1. Si3C in P-4m2: r2SCAN meta-GGA sum of the elastic compliance constants s11 and s12 at 0 K 4.12 1/TPa, 0 K compliance matrix element S13 -1.30 1/TPa, 0 K compliance matrix element S33 4.72 1/TPa
2. TiNb3O6 in R-3: r2SCAN+U sum of the elastic compliance constants s11 and s12 at 0 K 3.70 1/TPa, 0 K compliance matrix element S13 -1.59 1/TPa, 0 K compliance matrix element S33 5.22 1/TPa
3. h-BN in P63/mmc: r2SCAN+rVV10 sum of the elastic compliance constants s11 and s12 at 0 K 0.91 1/TPa, 0 K compliance matrix element S13 -0.02 1/TPa, 0 K compliance matrix element S33 27.8 1/TPa
4. tetragonal CrB: r2SCAN meta-GGA sum of the elastic compliance constants s11 and s12 at 0 K 1.80 1/TPa, 0 K compliance matrix element S13 -0.33 1/TPa, 0 K compliance matrix element S33 1.76 1/TPa
5. Hf3AlN in Cmcm: r2SCAN meta-GGA 0 K compliance matrix element S11 4.23 1/TPa, 0 K compliance matrix element S22 5.13 1/TPa, 0 K compliance matrix element S33 4.27 1/TPa, 0 K compliance matrix element S12 -1.41 1/TPa, 0 K compliance matrix element S13 -1.02 1/TPa, 0 K compliance matrix element S23 -1.25 1/TPa
6. hcp Co: r2SCAN meta-GGA sum of the elastic compliance constants s11 and s12 at 0 K 2.08 1/TPa, 0 K compliance matrix element S13 -0.68 1/TPa, 0 K compliance matrix element S33 3.03 1/TPa
7. TiTa2C3 in Immm: r2SCAN meta-GGA 0 K compliance matrix element S11 1.90 1/TPa, 0 K compliance matrix element S22 1.55 1/TPa, 0 K compliance matrix element S33 1.92 1/TPa, 0 K compliance matrix element S12 -0.24 1/TPa, 0 K compliance matrix element S13 -0.56 1/TPa, 0 K compliance matrix element S23 -0.25 1/TPa
8. ThCr2Si2-type LaIr2Si2: r2SCAN meta-GGA sum of the elastic compliance constants s11 and s12 at 0 K 2.76 1/TPa, 0 K compliance matrix element S13 -1.28 1/TPa, 0 K compliance matrix element S33 6.47 1/TPa
9. D019 Mn3Sn: r2SCAN meta-GGA sum of the elastic compliance constants s11 and s12 at 0 K 6.26 1/TPa, 0 K compliance matrix element S13 -1.44 1/TPa, 0 K compliance matrix element S33 6.69 1/TPa
10. rhombohedral AlF3: r2SCAN meta-GGA sum of the elastic compliance constants s11 and s12 at 0 K 16.2 1/TPa, 0 K compliance matrix element S13 -2.79 1/TPa, 0 K compliance matrix element S33 6.37 1/TPa
11. Hf5Al2C3 in R-3m: r2SCAN meta-GGA sum of the elastic compliance constants s11 and s12 at 0 K 2.71 1/TPa, 0 K compliance matrix element S13 -0.68 1/TPa, 0 K compliance matrix element S33 3.86 1/TPa
12. Y2FeC4 in Ibam: r2SCAN meta-GGA 0 K compliance matrix element S11 4.81 1/TPa, 0 K compliance matrix element S22 8.17 1/TPa, 0 K compliance matrix element S33 3.17 1/TPa, 0 K compliance matrix element S12 -3.39 1/TPa, 0 K compliance matrix element S13 -0.02 1/TPa, 0 K compliance matrix element S23 -1.15 1/TPa
13. perovskite GdGaO3: r2SCAN meta-GGA 0 K compliance matrix element S11 5.37 1/TPa, 0 K compliance matrix element S22 5.11 1/TPa, 0 K compliance matrix element S33 4.50 1/TPa, 0 K compliance matrix element S12 -1.92 1/TPa, 0 K compliance matrix element S13 -1.50 1/TPa, 0 K compliance matrix element S23 -1.45 1/TPa
14. RuB2 in Pmmn: r2SCAN meta-GGA 0 K compliance matrix element S11 2.62 1/TPa, 0 K compliance matrix element S22 2.26 1/TPa, 0 K compliance matrix element S33 1.54 1/TPa, 0 K compliance matrix element S12 -0.83 1/TPa, 0 K compliance matrix element S13 -0.31 1/TPa, 0 K compliance matrix element S23 -0.31 1/TPa
15. Ti2Ge3Si in Pmma: r2SCAN meta-GGA 0 K compliance matrix element S11 4.47 1/TPa, 0 K compliance matrix element S22 5.00 1/TPa, 0 K compliance matrix element S33 7.07 1/TPa, 0 K compliance matrix element S12 -1.19 1/TPa, 0 K compliance matrix element S13 -1.35 1/TPa, 0 K compliance matrix element S23 -1.34 1/TPa
16. TiCuSi in Pnma: r2SCAN meta-GGA 0 K compliance matrix element S11 5.19 1/TPa, 0 K compliance matrix element S22 7.59 1/TPa, 0 K compliance matrix element S33 5.15 1/TPa, 0 K compliance matrix element S12 -2.75 1/TPa, 0 K compliance matrix element S13 -0.06 1/TPa, 0 K compliance matrix element S23 -2.96 1/TPa